vdW-DF2 gives Zn5Cd3S6Te2 (No. 156) an electron effective mass of 0.11 m_e.
HSE predicts that Hg2Be4S3Se3 (P3m1) has an electron effective mass of 0.27 m_e.
HSE gives Sr2NF (No. 227) an electron effective mass of 0.37 m_e.
r2SCAN+rVV10 predicts that C5H4N2O2 (No. 11) (at 1 GPa) (remark: doubtful) has an electron effective mass of 2.94 m_e.
r²SCAN predicts that ordered In0.25Ga0.75N (No. 160) has an electron effective mass of 0.12 m_e.
mBJ predicts that C10H14O4Pt (No. 2) (at 3 GPa) has an electron effective mass of 2.77 m_e.
vdW-DF-C09 gives double perovskite TaLa2LiO6 (remark: doubtful) an electron effective mass of 2.18 m_e.
rVV10 predicts that C10H6F6N2O2 (P-1) (at 4 GPa) has an electron effective mass of 1.73 m_e.
optB86b-vdW predicts that K2CAs2 (C2/m) has an electron effective mass of 1.19 m_e.
GGA-PBEsol gives ordered MgSe0.125Te0.875 (No. 25) an electron effective mass of 0.18 m_e.
r2SCAN+D4 gives C18H14O2Se2 (No. 2) ((001) biaxial strain, ε = -1.5%) (remark: doubtful) an electron effective mass of 1.24 m_e.
AK13 gives Ac2ZnO4 (No. 139) ((001) biaxial strain, ε = +0.5%) an electron effective mass of 0.62 m_e.